First-principles data

Task: estimate the DD-r²SCAN result for P on In's site next to Si on In's site in zinc-blende InP [F-43m] (in its lowest form at each charge) (remark: the pair may not be bound).
Answer: charge-state +3 relaxation volume, Fermi level pinned to the valence band edge -24.6 Å3, defect relaxation volume in charge state +3 at E$_{F}$ = E$_{CBM}$ 17.5 Å3, lowest (most negative or least positive) strain derivative of the formation energy among defect orientations, (001) biaxial tension, charge state +3, Fermi level at the valence band maximum 90 meV/%, maximum dE_f/dε over defect orientations for biaxial tensile strain in the (001) plane, q = +3, E$_{F}$ at the VBM 118 meV/%, minimum ∂E$_{form}$/∂ε over orientations, uniaxial tension along [110] with lateral relaxation, charge state +3, Fermi level at E$_{v}$ 45 meV/% and max. dE_f/dε over orientations (uniaxial stress ∥ [110], tensile ε > 0, q = +3, E$_{F}$ = E$_{VBM}$) 63 meV/%

Task: estimate the DD-r²SCAN result for the N$_{O}$–N$_{O}$ pair in zircon-type hafnium(IV) silicate (in its lowest form at each charge) (remark: not checked against measurements).
Answer: Ω$_{rel}$ at q = 0 1.6 Å3, strain derivative of the formation energy in charge state 0 under tensile biaxial strain in the (001) plane 37 meV/%, rate of change of the formation energy with uniaxial-stress tensile strain along [100], q = 0, lowest value over orientations -11 meV/% and highest slope of formation energy vs. tensile strain among defect orientations, uniaxial stress along [100], charge 0 46 meV/%

Q: What does DD-r²SCAN give for the C$_{Al}$–La$_{Al}$ pair in alpha-aluminum(III) oxide (in its lowest form at each charge) (remark: not checked against measurements)?
A: The Ω$_{rel}$ at q = 0 is 19.7 Å3.

Task: estimate the r2SCAN result for a Fe$_{Y}$ center in bixbyite yttrium sesquioxide (in its lowest form at each charge) (remark: not checked against measurements).
Answer: charge-state -1 relaxation volume, Fermi level pinned to the valence band edge -5.2 Å3 and defect relaxation volume in charge state -1 at E$_{F}$ = E$_{CBM}$ -9.6 Å3

Q: What does DD-r²SCAN give for a Te$_{O}$ center in bixbyite diindium trioxide (in its lowest form at each charge) (remark: not checked against measurements)?
A: The charge-state +2 relaxation volume, Fermi level pinned to the valence band edge is 22.9 Å3, the defect relaxation volume in charge state +2 at E$_{F}$ = E$_{CBM}$ is 34.3 Å3, the lowest (most negative or least positive) strain derivative of the formation energy among defect orientations, (001) biaxial tension, charge state +2, Fermi level at the valence band maximum is -338 meV/%, the maximum dE_f/dε over defect orientations for biaxial tensile strain in the (001) plane, q = +2, E$_{F}$ at the VBM is -138 meV/%, the minimum ∂E$_{form}$/∂ε over orientations, uniaxial tension along [110] with lateral relaxation, charge state +2, Fermi level at E$_{v}$ is -158 meV/% and the max. dE_f/dε over orientations (uniaxial stress ∥ [110], tensile ε > 0, q = +2, E$_{F}$ = E$_{VBM}$) is -21 meV/%.

Q: What does DD-r²SCAN give for the F$_{O}$–V$_{Zr}$ pair in zircon (ZrSiO$_{4}$) (in its lowest form at each charge) (remark: not checked against measurements)?
A: The charge-state -3 relaxation volume, Fermi level pinned to the valence band edge is 9.2 Å3, the defect relaxation volume in charge state -3 at E$_{F}$ = E$_{CBM}$ is -3.7 Å3, the dΔE_f/dε for (001) in-plane biaxial strain (positive in tension), q = -3, ε$_{F}$ = 0 at the VBM is -92 meV/%, the minimum ∂E$_{form}$/∂ε over orientations, uniaxial tension along [100] with lateral relaxation, charge state -3, Fermi level at E$_{v}$ is -52 meV/% and the max. dE_f/dε over orientations (uniaxial stress ∥ [100], tensile ε > 0, q = -3, E$_{F}$ = E$_{VBM}$) is -36 meV/%.

Task: estimate the r2SCAN result for the Al$_{Zn}$–Al$_{Zn}$ pair in zinc telluride (ZnTe) (in its lowest form at each charge) (remark: the pair may not be bound; not checked against measurements).
Answer: charge-state +2 relaxation volume, Fermi level pinned to the valence band edge 16.4 Å3, defect relaxation volume in charge state +2 at E$_{F}$ = E$_{CBM}$ 48.7 Å3, lowest (most negative or least positive) strain derivative of the formation energy among defect orientations, (001) biaxial tension, charge state +2, Fermi level at the valence band maximum -47 meV/%, maximum dE_f/dε over defect orientations for biaxial tensile strain in the (001) plane, q = +2, E$_{F}$ at the VBM -45 meV/%, minimum ∂E$_{form}$/∂ε over orientations, uniaxial tension along [110] with lateral relaxation, charge state +2, Fermi level at E$_{v}$ -23 meV/% and max. dE_f/dε over orientations (uniaxial stress ∥ [110], tensile ε > 0, q = +2, E$_{F}$ = E$_{VBM}$) -22 meV/%

Task: estimate the r2SCAN result for the bound P–vacancy pair, with the vacancy on the Ti site, in titanium trialuminide (TiAl$_{3}$) [#139] (P next to 3 Ti and 9 Al, one Al atom moved from its own site to a site of Ti) (remark: rough, from a coarse k-mesh).
Answer: relaxation volume -2.9 Å3

Q: What does DD-r²SCAN give for the N$_{O}$–Zr$_{Ga}$ pair in monoclinic gallium sesquioxide (in its lowest form at each charge) (remark: the pair may not be bound; not checked against measurements)?
A: The charge-state +2 relaxation volume, Fermi level pinned to the valence band edge is 11.1 Å3, the defect relaxation volume in charge state +2 at E$_{F}$ = E$_{CBM}$ is 25.5 Å3, the dΔE_f/dε for (001) in-plane biaxial strain (positive in tension), q = +2, ε$_{F}$ = 0 at the VBM is -359 meV/% and the strain derivative of the defect formation energy under uniaxial tension along [100], charge state +2, Fermi level at the VBM is -140 meV/%.

Task: estimate the DD-r²SCAN result for the Sc$_{Al}$–V$_{N}$ pair in aluminium nitride (AlN) (in its lowest form at each charge) (remark: not checked against measurements).
Answer: charge-state -1 relaxation volume, Fermi level pinned to the valence band edge 6.2 Å3, defect relaxation volume in charge state -1 at E$_{F}$ = E$_{CBM}$ -0.8 Å3, dΔE_f/dε for (001) in-plane biaxial strain (positive in tension), q = -1, ε$_{F}$ = 0 at the VBM -249 meV/%, minimum ∂E$_{form}$/∂ε over orientations, uniaxial tension along [100] with lateral relaxation, charge state -1, Fermi level at E$_{v}$ -119 meV/% and max. dE_f/dε over orientations (uniaxial stress ∥ [100], tensile ε > 0, q = -1, E$_{F}$ = E$_{VBM}$) -74 meV/%

Task: estimate the HSE06 result for Cl on O's site next to Y on Zr's site in monoclinic ZrO2 [P21/c] (in its lowest form at each charge) (remark: not checked against measurements).
Answer: Ω$_{rel}$ at q = 0 9.7 Å3, strain derivative of the formation energy in charge state 0 under tensile biaxial strain in the (001) plane -356 meV/% and strain derivative of the defect formation energy under uniaxial tension along [100], charge state 0 -44 meV/%

Task: estimate the r2SCAN result for the C$_{i}$–F$_{i}$ pair in 4H-carborundum (in its lowest form at each charge) (remark: the spin is unsure; not checked against measurements).
Answer: charge-state -1 relaxation volume, Fermi level pinned to the valence band edge 17.8 Å3, defect relaxation volume in charge state -1 at E$_{F}$ = E$_{CBM}$ 17.4 Å3, dΔE_f/dε for (001) in-plane biaxial strain (positive in tension), q = -1, ε$_{F}$ = 0 at the VBM -476 meV/%, minimum ∂E$_{form}$/∂ε over orientations, uniaxial tension along [100] with lateral relaxation, charge state -1, Fermi level at E$_{v}$ -295 meV/% and max. dE_f/dε over orientations (uniaxial stress ∥ [100], tensile ε > 0, q = -1, E$_{F}$ = E$_{VBM}$) -139 meV/%

Q: What does HSE06 give for the Al$_{Sc}$–V$_{Sc}$ pair in cubic scandium sesquioxide (in its lowest form at each charge) (remark: the pair may not be bound; not checked against measurements)?
A: The charge-state -3 relaxation volume, Fermi level pinned to the valence band edge is 2.6 Å3, the defect relaxation volume in charge state -3 at E$_{F}$ = E$_{CBM}$ is -1.3 Å3, the lowest (most negative or least positive) strain derivative of the formation energy among defect orientations, (001) biaxial tension, charge state -3, Fermi level at the valence band maximum is -43 meV/%, the maximum dE_f/dε over defect orientations for biaxial tensile strain in the (001) plane, q = -3, E$_{F}$ at the VBM is -28 meV/%, the minimum ∂E$_{form}$/∂ε over orientations, uniaxial tension along [110] with lateral relaxation, charge state -3, Fermi level at E$_{v}$ is -65 meV/% and the max. dE_f/dε over orientations (uniaxial stress ∥ [110], tensile ε > 0, q = -3, E$_{F}$ = E$_{VBM}$) is 32 meV/%.

Task: estimate the r2SCAN result for a Br$_{i}$ center in tetragonal germanium(IV) oxide (in the lowest form on its migration path) (remark: a rival form or path lies close; not checked against measurements).
Answer: charge-state -1 relaxation volume, Fermi level pinned to the valence band edge 25.5 Å3 and defect relaxation volume in charge state -1 at E$_{F}$ = E$_{CBM}$ 17.2 Å3

Q: What does HSE06 give for the Ga$_{Hf}$–Ta$_{Hf}$ pair in hafnium zirconate (HfZrO$_{4}$) [#7] (an ordered alloy, in its lowest form at each charge) (remark: not checked against measurements)?
A: The Ω$_{rel}$ at q = 0 is -4.2 Å3, the strain derivative of the formation energy in charge state 0 under tensile biaxial strain in the (001) plane is 59 meV/% and the strain derivative of the defect formation energy under uniaxial tension along [100], charge state 0 is -19 meV/%.

Q: What does r2SCAN give for the Ba$_{Hf}$–Sr$_{Hf}$ pair in monoclinic hafnium(IV) oxide [#14] (in its lowest form at each charge) (remark: the pair may not be bound; not checked against measurements)?
A: The charge-state -4 relaxation volume, Fermi level pinned to the valence band edge is 22.4 Å3, the defect relaxation volume in charge state -4 at E$_{F}$ = E$_{CBM}$ is 18.9 Å3, the dΔE_f/dε for (001) in-plane biaxial strain (positive in tension), q = -4, ε$_{F}$ = 0 at the VBM is -711 meV/% and the strain derivative of the defect formation energy under uniaxial tension along [100], charge state -4, Fermi level at the VBM is -230 meV/%.